Computed values

DFT-HSE06 predicts that triclinic C19H16ClNO (space group P-1, #2) has a computed least direct gap of 2.83 eV and a computed band gap with spin-orbit coupling of 2.70 eV.
DFT-HSE06 gives Sr2ZnCoO2Se2 (space group P3m1) a computed least direct gap of 3.22 eV.
DFT-HSE06 gives rhombohedral silicon oxide phosphate (Si5O(PO4)6) (space group R-3, #148) a computed least direct gap of 7.85 eV and a computed band gap with spin-orbit coupling of 7.85 eV.
DFT-HSE06 gives triclinic K4ZrS4 (space group P-1, #2) a computed least direct gap of 4.19 eV and a computed band gap with spin-orbit coupling of 4.12 eV.
GW (G0W0@r2SCAN) predicts that monoclinic mercury(I) sulfate (Hg2SO4) (space group P2/c, #13) has a computed least direct gap of 4.96 eV, a quasiparticle weight at valence top of 0.80, a quasiparticle weight at conduction bottom of 0.83, a computed band gap with spin-orbit coupling of 3.98 eV and a computed least direct gap with spin-orbit coupling of 4.95 eV.
DFT-HSE06 predicts that KCN (space group Cc) has a computed least direct gap of 6.90 eV and a computed band gap with spin-orbit coupling of 6.80 eV.
DFT-HSE06 predicts that orthorhombic rubidium cyanate (RbOCN) (space group Ima2, #46) has a computed least direct gap of 6.24 eV and a computed band gap with spin-orbit coupling of 6.16 eV.
DFT-HSE06 gives orthorhombic SrCa2NpN4 (space group Imma, #74) a computed least direct gap of 2.19 eV.
DFT-HSE06 predicts that tetragonal CaCuF4 (space group I4/mcm, #140) has a computed least direct gap of 5.67 eV.
DFT-HSE06 gives cubic Rb2PbUO6 (space group Fm-3m, #225) a computed least direct gap of 2.91 eV, a computed band gap with spin-orbit coupling of 2.60 eV and a computed least direct gap with spin-orbit coupling of 2.60 eV.
Measurements on Sb2O5 (phase not stated) find a band gap of 3.0 eV (anodic passive film on the metal). DFT-r2SCAN predicts that monoclinic antimony(V) oxide (Sb2O5) (space group C2/c, #15) has a computed least direct gap of 1.40 eV and a computed band gap with spin-orbit coupling of 1.36 eV.
DFT-HSE06 predicts that monoclinic Sr2GdSbO6 (space group P2_1/c, #14) has a computed least direct gap of 5.77 eV and a computed band gap with spin-orbit coupling of 5.58 eV.